We ran DFT (LDA) on a thin film exposing the (001) face of InCl (about 9 Å thick, with Au for the outermost In) and found that its ionization energy is 6.6 eV.
When a (100)-oriented surface of β-GaAlO₃ (5.8 Å film) is calculated with DFT (LDA), the ionization energy is 7.1 eV.
When a sheet of SnGeS2Se2 (space group Pm) (3 layers) is calculated with PBE0@PBE (remark: doubtful), the ionization energy is 6.3 eV.
When a thin film exposing the (001) face of TiO₂ (about 9 Å thick, with S for the outermost O) is calculated with PW91, the ionization energy is 7.2 eV.
When the (11-20) surface of Hg3S2Te (space group P3m1) (4.4 Å film) is calculated with PBE+D3(BJ), the ionization energy is 5.3 eV.
When a (100)-oriented surface of HfSnO₄ (space group Cmmm) (10.1 Å film) is calculated with DFT (PBE), the ionization energy is 7.3 eV.
We ran HSE06@PBE on a 2D form of skippenite (Bi₂Se₂Te) (space group R3̄m) (3 layers) and found that its ionization energy is 5.7 eV.
When a (112̄0)-oriented surface of CuGaPCl (space group R3m) (5.8 Å film) is calculated with DFT (PBE), the ionization energy is 5.5 eV.